{"formula": "monoclinic SSeZr2", "sg": "Pc", "xc": "GFN1-xTB (tight binding)", "shear modulus (Hill average) [GPa]": 31.10, "Young's modulus (Hill average) [GPa]": 79.56, "highest zone-centre vibration of the computed cell [cm⁻¹]": 220.3, "energy of mixing from ZrS and ZrSe in the I41md structure [meV/atom]": -11.77, "Poisson's ratio (Hill average)": 0.279, "longitudinal speed of sound in a polycrystal [km/s]": 4.178}
{"formula": "Zr3NO", "sg": "R-3", "xc": "MACE-MPA-0 (machine-learned potential)", "shear modulus (Hill average) [GPa]": 84.80, "Young's modulus (Hill average) [GPa]": 221.2, "elastic constant C11 [GPa]": 304.9, "elastic constant C12 [GPa]": 126.3, "elastic constant C13 [GPa]": 135.3, "elastic constant C33 [GPa]": 290.9}
{"formula": "Ca2SnSiO6", "sg": "C2/m", "xc": "MACE-MPA-0 (machine-learned potential)", "shear modulus (Hill average) [GPa]": 86.37, "Young's modulus (Hill average) [GPa]": 217.7, "highest zone-centre vibration of the computed cell [cm⁻¹]": 719.2, "Poisson's ratio (Hill average)": 0.260, "longitudinal speed of sound in a polycrystal [km/s]": 7.449, "transverse speed of sound in a polycrystal [km/s]": 4.241}
{"formula": "trigonal Ga2GeRh2", "sg": "P-3m1", "xc": "MACE-MPA-0 (machine-learned potential)", "shear modulus (Hill average) [GPa]": 47.61, "Young's modulus (Hill average) [GPa]": 128.5, "elastic constant C11 [GPa]": 198.3, "elastic constant C12 [GPa]": 109.0, "elastic constant C13 [GPa]": 110.9, "elastic constant C33 [GPa]": 220.0}
{"formula": "orthorhombic Ag6Se8SnZr", "sg": "Amm2", "xc": "PET-OMat-S (machine-learned potential)", "shear modulus (Hill average) [GPa]": 7.76, "Young's modulus (Hill average) [GPa]": 22.06, "highest zone-centre vibration of the computed cell [cm⁻¹]": 237.1, "energy of mixing from Ag3SnSe4 and Ag3ZrSe4 in the I-42m structure [meV/atom]": 0.634, "Poisson's ratio (Hill average)": 0.421, "longitudinal speed of sound in a polycrystal [km/s]": 3.209}
{"formula": "monoclinic SeTeZr", "sg": "Cm", "xc": "MACE-MPA-0 (machine-learned potential)", "shear modulus (Hill average) [GPa]": 24.40, "Young's modulus (Hill average) [GPa]": 61.78, "energy of mixing from ZrTe2 and ZrSe2 in the C2/m structure [meV/atom]": 25.75, "Poisson's ratio (Hill average)": 0.266, "longitudinal speed of sound in a polycrystal [km/s]": 3.393, "transverse speed of sound in a polycrystal [km/s]": 1.915}
{"formula": "monoclinic HfIr10Ta5", "sg": "P2/m", "xc": "SevenNet-0 (machine-learned potential)", "shear modulus (Hill average) [GPa]": 26.44, "Young's modulus (Hill average) [GPa]": 76.91, "highest zone-centre vibration of the computed cell [cm⁻¹]": 147.4, "energy of mixing from Hf3Ir5 and Ta3Ir5 in the Pbam structure [meV/atom]": 5.990, "Poisson's ratio (Hill average)": 0.455, "longitudinal speed of sound in a polycrystal [km/s]": 4.015}
{"formula": "chalcopyrite zinc tin diarsenide", "xc": "MACE-MPA-0 (machine-learned potential)", "shear modulus (Hill average) [GPa]": 24.85, "Young's modulus (Hill average) [GPa]": 65.47, "elastic constant C11 [GPa]": 81.59, "elastic constant C12 [GPa]": 48.47, "elastic constant C13 [GPa]": 49.30, "elastic constant C33 [GPa]": 79.89, "experiment": "Young's modulus 97.7 GPa"}